Computed values

Within r²SCAN+rVV10, a surface O atom (bonded to 2 Al; 2.2 Å below the adsorbate-free surface's top heavy atom) beside reacted MoF6 (split into F5MoO (with O from the slab, with no bond to the surface) and F (on Al)) on amorphous Al2O3 with 7.2 OH per nm² (coverage 0.90 per nm²) (remark: one small patch, and a learned potential made the glass; the surface is metastable, as it has a lower form; includes a rearrangement of the slab; other products may be lower) is found to have a distance from O to its nearest bonded Al neighbour of 1.71 Å and a longest O–Al bond length of 1.74 Å.